Computed values

formula & space group & case & method & result \\
\hline
Si & Fd-3m & ordered alloy with B on 1 of 32 Si sites, neutral Si31B cell of symmetry I-43m, in tension along [111], other stresses relaxed & r²SCAN & ε_trans (⊥ load, ⊥ [11̄0]) at ε_axial = +1% -0.2 %; ε_trans (⊥ load, ⊥ [11̄0]) at ε_axial = +2.5% -0.5 %; ε_trans (⊥ load, ⊥ [11̄0]) at ε_axial = +5% -0.9 %; ε_trans (⊥ load, ⊥ [11̄0]) at ε_axial = +7.5% -1.2 %; ε_trans (⊥ load, ⊥ [11̄0]) at ε_axial = +10% -1.4 %; ε_trans (⊥ load, ⊥ [11̄0]) at ε_axial = +12.5% -1.6 % \\
wurtzite Al₀.₇₅Sc₀.₂₅N in which Mg replaces 18.8% of the cations and 6.25% of the N sites are left vacant for charge compensation & - & stress-free, one quasi-random Al27Sc12Mg9N45 cell & r2SCAN+rVV10 & average Z*_Born(Al) for directions perpendicular to c 2.55 e; average Born effective charge of Al along the c axis 2.66 e; average Z*_Born(Mg) for directions perpendicular to c 1.80 e; average Born effective charge of Mg along the c axis 2.08 e; average Z*_Born(Sc) for directions perpendicular to c 2.95 e; average Born effective charge of Sc along the c axis 3.47 e \\